Calculated properties

compound & space group & case & theory & remark & result \\
\hline
Ca3 S4 Sb2 Te2 & R$\bar{3}$m, #166 & -0.75% biaxial strain in the (0001) plane & r2SCAN+D3(BJ) & - & a 4.046 Å; lattice parameter c 60.28 Å; ρ 4.356 g cm⁻³; ⟨d$_{NN}$⟩ 2.872 Å; shortest Ca nearest-neighbour distance 2.829 Å; distance from Ca to its farthest first-shell neighbor 2.844 Å \\
Si1 Te1 Y2 & C2/m, #12 & - & GGA-PBEsol & - & density of states N(E) averaged over approximately E$_{F}$ ± 0.4 eV 0.318 states/eV per atom \\
Ag1 Cl3 & R$\bar{3}$m, #166 & - & HSE06 hybrid DFT & - & ρ 3.192 g cm⁻³; ⟨d$_{NN}$⟩ 2.400 Å; a 4.210 Å; lattice parameter c 21.78 Å; average first-shell bond length around the Cl site 2.580 Å \\
Ag3 Au1 Ca2 & R$\bar{3}$m, #166 & on the lattice of Ca2Pd3Au & PET-OMat-S (machine-learned potential) & without LO-TO splitting & top zone-centre optical mode 242 cm^-1 \\
Ag2 Ga2 Hf1 Ir2 Ti1 & P$\bar{4}$m2, #115 & - & r2SCAN+SOC & - & density of states N(E) averaged over approximately E$_{F}$ ± 0.2 eV 0.642 states/eV per atom \\
Br5 Cs1 Mg1 Rb2 & Immm, #71 & +1.5% biaxial strain in the (100) plane, other dimensions held & r2SCAN meta-GGA & - & ⟨d$_{NN}$⟩ 2.992 Å; shortest Cs nearest-neighbour distance 3.912 Å; distance from Cs to its farthest first-shell neighbor 4.030 Å \\
MnFe2Pt & I4/mmm & on the lattice of MnFe2Ni & GGA-PBEsol & doubtful & density of states N(E) averaged over approximately E$_{F}$ ± 0.2 eV 1.271 states/eV per atom; mean magnitude of the group velocity on the Fermi surface 2.661 10⁵ m/s; spin polarization near E$_{F}$ -3.12 %; max. atomic spin moment m$_{s}$ 1.965 Bohr magnetons \\
Al3 Nb1 Pt1 Ti1 & Amm2, #38 & - & PBEsol+DMFT & - & largest persistent d-electron local moment in the paramagnet 0.195 Bohr magnetons; maximum instantaneous local moment of a d shell 1.726 Bohr magnetons; mass enhancement m*/m 1.147 \\